Compound; Space group; Theory; DOS(E_F) [per eV per atom]
Sr2NiSi3; #69; r2SCAN; 0.40
YPd4Ga2Al; R-3m; r2SCAN; 0.38
Ba2GaZrSe5; #36; r²SCAN+rVV10; 0.23
MgAgAl3; #2; r2SCAN; 0.32
Sc4BiAs2; Cmcm; r2SCAN; 0.60
TmNi4As2; P42/mnm; r2SCAN; 0.67
TiCuAuZn; #216; r2SCAN; 0.43
Hf4GaSnN2; #187; r2SCAN; 0.36